DFT results

AgReO4 (Imma) by r²SCAN → magnetization M 0.00 μB per atom
SrAu2O4 (I41/a) by r²SCAN, of the electrons alone, at long wavelengths → refractive index 2.417, optical birefringence 0.350
RbLiGe2I6 (R3) by at 0 K, r²SCAN → largest clamped electro-optic coefficient 27.85 pm/V, largest product of refractive index cubed and clamped Pockels coefficient 263.4 pm/V, clamped (n³r/ε)_max with ε along the field 26.86 pm/V
rhombohedral KIO3 by HSE06 → computed smallest valence-to-conduction band separation at the same k-point 3.63 eV, computed band gap including spin-orbit coupling 3.44 eV; vs experiment: KIO3 (P1): optical gap = 4.02 eV (single crystal, 298 K, optical absorption edge)